First-principles data

amorphous ZrF4, reaction Zr(acac)2* + F* + Sn(acac)2(g) → Zr(acac)3* + SnF(acac)(g) at a top Zr atom (originally bonded to 6 F), 1.39 nm² surface cell by ωB97M-V//r²SCAN+rVV10 (remark: not checked against measurements; a state may be metastable; crowded by its periodic images; one site of one small amorphous model) → reaction energy of ligand uptake 0.45 eV
the reaction MoF6* → MoF5* + F* on Mo(321) precovered with 5.4 CH3 per nm², 1.11 nm² cell by optB88-vdW//rev-vdW-DF2 (remark: the same calculation in rev-vdW-DF2 missed its lab check on clean surfaces' barriers; it may split as it lands; further bonds break past the saddle) → activation barrier relative to the adsorbed reactant 0.00 eV
hydroxylated hexagonal La2O3(0001) (10.0 OH/nm²), C atom (in C7H11NZr; bonded to 3 H and N; one of 2 alike) of the adsorbed product of the step O-H* + O-Zr(C5H5)(NMe2)2* → (O)2Zr(C5H5)(NMe2)* + HNMe2 (earlier: ZrCp(NMe2)3 binds at O-H and loses NMe2 as HNMe2), areal coverage of 0.83 per square nanometer by r²SCAN ΔSCF on r²SCAN+rVV10 geometries (remark: not checked against measurements; one of several forms of this termination; the surface is metastable, as it has a lower form; the product may have lower forms) → initial-state part of the C 1s shift (relative to C bonded to 3 H and N in gaseous ZrCp(NMe2)3) -0.81 eV
the reactant complex of the gas-phase protolysis Ta(CH3O)3F2 + CH3OH → Ta(CH3O)4F + HF, singlet by ωB97X-D3(BJ) → d(Ta–F) for the bond broken by the reaction 1.95 Å, Mayer bond order of the Ta–F bond broken in the reaction 0.85, d(H–O) for the bond broken by the reaction 0.97 Å, Mayer bond order of the H–O bond broken in the reaction 0.93, d(Ta–O) for the bond formed by the reaction 2.31 Å, MBO(Ta–O) for the bond formed during the reaction 0.34
anatase TiO2 (I41/amd) with Cl on 0.781% of the O sites (4.6×10²⁰ cm⁻³), periodic array of neutral dopants, at the undoped r2SCAN lattice, site symmetry m, no spin-orbit coupling by TASK on r²SCAN geometries (remark: the same calculation in HSE06 missed its lab check; another form is close in energy, and other methods may prefer it) → Drude effective mass of the dopant-free host with as many conduction electrons, modelled with rigid bands 0.811 m_0, bare plasma energy for the same number of electrons in the rigid bands of the undoped host 0.881 eV
F-43m phase of GaSb with Mg-for-Ga substitution at 6.25% of the Ga positions (doping level 1.1×10²¹ cm⁻³), non-SOC calculation, ordered array of charge-neutral dopants, undoped r2SCAN+rVV10 cell parameters by r²SCAN (remark: not checked against measurements) → Fermi level depth below the valence band maximum (undoped host, rigid-band approximation, same hole concentration) 0.388 eV, D(E_F) for rigid bands of the pure host at matched hole density 4.8e+21 per eV per cm³
Al(C2H5)2 adsorbate on NiAl(100), Al-terminated by rev-vdW-DF2 → shortest Al(adsorbate)–Al(surface) bond length 2.69 Å, minimum bond length from adsorbed-species carbon to surface aluminum 2.14 Å, longest aluminum-carbon bond length in the adsorbate 2.34 Å, C–C bond distance in the adsorbate 1.53 Å
subsurface C interstitial in Si/Ti-terminated C54-TiSi2(131), axes a < b < c, 1.4 C atoms/nm², most stable site 2.15–4.3 Å below the surface by rev-vdW-DF2 → vibrational wavenumber of C in the frozen host (lowest of its three modes) 318 1/cm, wavenumber ν̃ of the second highest of three localised carbon vibrations in a static lattice 497 1/cm, frequency ν of the stiffest of the three localized C modes with the host held fixed 548 1/cm
β-Si3N4 (space group P63/m), Re on Si's site, charge +1, spin 1, about Cs symmetry, nucleus: Si with 4 N at 1.72 to 1.74 Å, 3.09 Å from the atom with the most spin, mean of 2 alike by PBEsol on HSE06 geometries (remark: the isotropic part lacks core polarization) → isotropic hyperfine interaction with the ²⁹Si nucleus -13.7 MHz, b(²⁹Si) (A∥ = a + 2b) -0.87 MHz
gaseous GeH2(hmds), name: (bis(trimethylsilyl)amido)dihydridogermanium by ωB97M-V//ωB97X-D3(BJ) (remark: not checked against measurements) → adiabatic ionisation energy 6.23 eV
the reaction Ru(Me-amd)2(CO)2* → Ru(Me-amd)(CO)2* + Me-amd* on Ru(0001) precovered with 1.3 Me-amd per nm², 1.59 nm² cell, Me-amd: N,N'-dimethylacetamidinate by harmonic transition-state theory on rev-vdW-DF2 (remark: this method missed its lab check on clean surfaces' barriers; the search may have missed a lower arrangement of the layer; may be too fast, as any rise to the separated fragments isn't counted) → log10(k_1/s⁻¹), forward step, T = 200 °C 9.0, log10(k_1/s⁻¹), forward step, T = 300 °C 9.7, log10(k_1/s⁻¹), forward step, T = 400 °C 10.2, log10 of the reactive sticking coefficient at 300 °C, neglecting site blocking by the layer 0.0
NbAs (space group I41md), free-standing 1.13 nm thick (112) film, 10 atomic layers, unlike faces with the top one Nb-terminated, with 3.2 N atoms/nm² adsorbed in an ordered layer on the top face by PBEsol on rescaled r²SCAN geometries (remark: functionals differ widely on its moments) → density of states at the Fermi energy per conductor atom 0.511 states/(eV atom)
BAs (F-43m) with Te on 3.12% of the As sites (1.1×10²¹ cm⁻³), periodic array of neutral dopants, at the undoped r2SCAN lattice by r²SCAN (remark: not checked against measurements) → mean linear eigenstrain of the cell 0.319 %, linear lattice strain per unit dopant concentration 2.80 Å³, calculated strain-induced band-gap shift (dopant lattice strain only) 0.010 eV
m-HfO2, Sn replacing Hf next to interstitial H (Sn(Hf)–H(i)), total magnetization (μB): 1 for q = 0, 0 for q = -1, metastable minimum for q = 0 by HISS + one-dimensional multiphonon theory with HSE06 coupling (remark: one charge is never the lowest (negative U); it has rearranged away from the named sites; one vibration describes it poorly; the host also self-traps holes; other routes probably dominate; depends on where the coupling is taken; such values missed their lab check badly, and real capture can be far faster) → hole capture cross section by direct multiphonon emission at 300 K for the defect in charge state -1 6.9e-18 cm²
amorphous In-Ga-Zn-O (In:Ga:Zn = 1:1:4), O atom (bonded to 1 Ga and 3 Zn; 3.86 Å from the defect) at an O vacancy holding two H (charge +2; as one H on metal and a hydroxyl; the missing O was bonded to 1 In, 1 Ga and 2 Zn; nearest metals Ga at 1.9 Å, Zn at 2.0 Å, In at 2.6 Å, Ga at 3.3 Å and Zn at 3.5 Å) by r²SCAN (remark: such values missed their lab check; a learned potential made the glass; the structure isn't a minimum in HSE06; the sign means little, as η is near 1) → ¹⁷O quadrupole coupling constant (C_Q) 1.43 MHz, η_Q 0.99
SiH3(NMe2) adsorbed on bare Ni(100), coverage 1.04 per nm², reacted: split into SiC2H6N (on Ni) and 3 × H (on Ni), 3 Si-H bonds opened by r²SCAN+rVV10 → nonlocal dispersion contribution to the adsorption energy -0.46 eV
atomic N adsorbed on α-cristobalite SiO2(101) with 4.9 Cl per nm², coverage 0.61 per nm² by r²SCAN+rVV10 (remark: at best metastable, as a reacted form is lower in r2SCAN+rVV10) → adsorption-induced deformation energy of the surface 0.00 eV, interaction energy (E_int) of the distorted fragments, adsorbate and surface -0.12 eV, nonlocal dispersion contribution to the adsorption energy -0.08 eV, change in zero-point energy upon adsorption 0.01 eV
GaP, Mg replacing Ga next to Zn replacing Ga (MgGa–ZnGa), charge -1, spin 1/2, about Cs symmetry, nucleus: P with 3 Ga at 2.34 to 2.36 Å and 1 Zn at 2.40 Å, 3.68 Å from the atom with the most spin by r²SCAN on HSE06 geometries (remark: probably depends on the cell's size) → local spin population from Voronoi analysis 0.120 electrons
Ni2Si (space group Pnma), V_Ni–He complex, energetically preferred site on the Ni sublattice by RPBE on rescaled r²SCAN geometries (remark: not checked against measurements; includes the vacancy's move to another kind of site) → base-10 logarithm of the number of vacancies per host atom needed to bind half of the helium atoms at 100 °C -38.2, base-10 logarithm of the number of vacancies per host atom needed to bind half of the helium atoms at 400 °C -21.4, base-10 logarithm of the number of vacancies per host atom needed to bind half of the helium atoms at 800 °C -13.7
amorphous GeO2, reaction Ge-O + HBr → Ge-Br + H-O of one molecule with one Ge-O bond, at one 1.74 Å bond picked as typical, with the attacked Ge bonded to 4 O, and the leaving O to 2 Ge at an angle of 127° to the bond by r²SCAN+rVV10 (remark: a learned potential made the glass; the attacked bond doesn't fully break; a higher saddle may lie on the way) → calculated zone-center band gap of the transition-state supercell 2.62 eV
amorphous In-Ga-Zn oxide (In:Ga:Zn = 4:1:1), O atom (neighbours Zn at 2.03 Å (which has 5 O), In at 2.05 Å (4 O), In at 2.11 Å (4 O); 2.75 Å from the defect) at an O vacancy holding two H (charge 0; as two H on metals; the missing O was bonded to 4 In; nearest metals In at 2.1 Å, In at 2.2 Å, In at 2.3 Å, In at 2.4 Å and Ga at 3.2 Å) by r²SCAN (remark: such values missed their lab check; a learned potential made the glass) → ¹⁷O quadrupole coupling constant (C_Q) 5.83 MHz, η_Q 0.33
CH3* → CH2* + H* reaction on CH3-precovered (6.8 CH3/nm²) CoSi(100) with Co/Si termination, surface cell area 1.17 nm² by harmonic transition-state theory on RPBE//rev-vdW-DF2 (remark: the layer rearranges into a higher form than its reference, and a lower one may exist) → log10(k_1/s⁻¹), forward step, T = 200 °C 8.1, log10(k_1/s⁻¹), forward step, T = 300 °C 8.9, log10(k_1/s⁻¹), forward step, T = 400 °C 9.5, base-10 logarithm of the per-site reverse rate constant in s⁻¹ at 300 °C and unit coverages 11.5
gaseous WOI, name: iodooxotungsten by G0W0@ωB97X-D3(BJ)//ωB97X-D3(BJ) (remark: not checked against measurements) → electron binding energy of occupied level 13, numbered downward from the highest with degenerate levels taken together 28.5 eV
amorphous In-Ga-Zn-O (In:Ga:Zn = 2:1:3), Zn atom (bonded to 4 O; 3.82 Å from the defect) at an O vacancy (charge 0; the missing O was bonded to 2 In and 1 Zn; nearest metals Zn at 1.3 Å, In at 2.1 Å, In at 2.2 Å, Ga at 2.9 Å and Ga at 3.0 Å) by LAK on r²SCAN geometries (remark: such values missed their lab check; a learned potential made the glass) → nuclear quadrupole coupling constant C_Q of ⁶⁷Zn 21.3 MHz
H diffusion in bulk Al by RPBE (remark: the same calculation in r2SCAN missed its lab check) → diffusion activation energy Q, including any defect formation 0.18 eV
4H-SiC, B replacing C next to Mg replacing Si (BC–MgSi), lowest formation energy configuration for each q by r²SCAN (remark: the pair may not be bound; not checked against measurements) → relaxation volume for q = -3, E_F at the VBM 13.2 Å³, defect relaxation volume in charge state -3 at E_F = E_CBM 12.1 Å³, change in formation energy per unit tensile biaxial strain in the (001) plane for charge state -3 with the Fermi level at the valence band maximum -301 meV/%, formation energy change per unit tensile strain under [100] uniaxial stress, q = -3, E_F at the valence band maximum -120 meV/%
AlHI2(ads) → AlHI(ads) + I(ads) on Al/Cu-terminated θ-CuAl2(101) by harmonic transition-state theory on rev-vdW-DF2 (remark: this method missed its lab check on barriers) → log10(k_1/s⁻¹), forward step, T = 200 °C 12.3, log10(k_1/s⁻¹), forward step, T = 300 °C 12.3, log10(k_1/s⁻¹), forward step, T = 400 °C 12.3, base-10 logarithm of the per-site reverse rate constant in s⁻¹ at 300 °C and unit coverages 11.5, log10 of the reactive sticking coefficient at 300 °C 0.0
polar orthorhombic (Pca21) HfO2 with Al on 12.5% of the cation sites and compensating vacancies on 3.12% of the O sites, (111) film at 0% biaxial strain, one quasi-random Hf28Al4O62 cell, uniform polarization reversal with oxygen crossing the cation planes, through Pbcm by HSE06 on r²SCAN+rVV10 geometries (remark: a more distorted form of the stress-free polar phase is lower) → calculated bandgap energy (at the transition state) 4.95 eV
Fe_Ti–V_O defect complex at the 180° (100) domain wall in tetragonal BaTiO3, ab plane clamped to a SrTiO3 substrate, net defect charge +1, positions (0.5, 0.5, 0.5) and (0.5, 0, 0.5) in the non-polar parent unit cell, 65 Å² of wall per defect pair, wall kept flat as it moves by PBEsol on r²SCAN+rVV10 geometries (remark: not checked against measurements; sensitive to the k-mesh) → activation energy for motion of an equal area of pristine domain wall 0.307 eV
amorphous In-Ga-Zn oxide (In:Ga:Zn = 5:1:3), H atom (neighbours Ga at 1.61 Å (which has 4 O), Zn at 1.78 Å (3 O); nearest O at 2.26 and 2.57 Å) at an O vacancy with one H 3.8 Å away (charge -1; as H on metal; the missing O was bonded to 1 Ga and 2 Zn; the metals nearest to the vacant site are In at 1.6 Å, In at 1.8 Å, Zn at 1.9 Å, Zn at 3.5 Å and In at 3.6 Å) by r²SCAN (remark: such values missed their lab check, which had only other elements; a learned potential made the glass; it may ionize in a larger cell; metals trap two of the electrons, and in HSE06 such forms are almost never as stable as charge +1) → nuclear quadrupole coupling constant C_Q of ²H 0.081 MHz, η_Q 0.25
a-Ta3N5, reaction Ta-N + NH3 → Ta-NH2 + H-N of one molecule with one Ta-N bond, for one 2.06 Å Ta–N linkage taken as typical, its attacked Ta having 5 bonds to N and its outgoing N bridging 4 Ta at 100°, 112° and 134° to the linkage by r²SCAN+rVV10 (remark: not checked against measurements; a learned potential made the glass; other bonds change too; the search is unsure in glasses with a metal) → ΔE(free molecule + empty glass → pre-reaction complex) 0.66 eV
O vacancy close to the Si(001)/HfSiO4 interface, depth 5.6 Å in a-HfSiO4 from interface 1, top Si(001) face/HfSiO4, site bound to 1 Si and 1 Hf by HISS (remark: one site in one model; not converged with the cell's size; a lower structure may be missing; the same calculation in HSE06 missed its lab check) → energy of the +2/0 charge transition level above the valence-band maximum of silicon 0.01 eV